DFT results

a-Si$_2$N$_2$O with coverages of 1.7 nm⁻² for NH$_2$, 3.4 nm⁻² for OH and 3.4 nm⁻² for NH, etch step (*NH)(*O)SiF2 + HCl(g) → (*NH)SiClF2 + *OH (HCl breaking the Si-O back bond; once the site has reacted with 1 HF), at the Si whose 1.62 Å bond ruptures, initially bound to F at 1.58 and 1.60 Å, O at 1.62 Å and N at 1.68 Å, lateral cell area 1.18 nm² by r2SCAN+rVV10 (remark: this method missed its lab check on barriers; a higher saddle may lie on the way; its edge-sharing tetrahedra may be unusually reactive; one patch of a glass that a learned potential made; one site of one small amorphous model; the saddle covers only a later part of the step; the saddle covers only part of the step; the surface is metastable, as it has a lower form) → reverse barrier 0.91 eV
bare α-quartz SiO2(0001), closed by siloxane bridges, reaction BCl3 → BCl2* + Cl* (dissociative adsorption), 1.44 nm² cell by rev-vdW-DF2//r2SCAN+rVV10 (remark: r2SCAN+rVV10 missed its lab check on barriers; another bond may react more easily; may be largely strain) → reverse barrier 0.40 eV
Ge(001)-(2×1):H surface, apart from the reacting sites, reaction PH2* + H* → PH* + H2(g) (elimination from an adsorbed fragment; the group's H leaves with the other site's H) at the two atoms of one dimer (Ge-PH2 and Ge-H), surface cell area 2.56 nm² by rev-vdW-DF2//r2SCAN+rVV10 (remark: not checked against measurements; its electronic state is in doubt; the path's product lies well above the lowest) → reverse barrier from the adsorbed products -0.06 eV
bare GaN(10-10), reaction TiCl4 → TiCl3* + Cl* (dissociative adsorption), 0.99 nm² surface cell by r2SCAN+rVV10 (remark: this method missed its lab check on barriers; a higher saddle may lie on the way; other bonds change too; the saddle covers only a later part of the step; the saddle covers only part of the step) → reverse barrier 0.28 eV
β-Si3N4(0001) with 6.0 Cl and 6.0 NH per nm², etch step (*N)2(*NH)SiCl + H2O(g) → (*N)2SiCl(OH)···*NH2 (H2O adding across the Si-N back bond (to *NH)), 1.50 nm² cell by RPBE//r2SCAN+rVV10 (remark: r2SCAN+rVV10 missed its lab check on barriers; other bonds change too; the product isn't quite the equation's) → reverse barrier 1.59 eV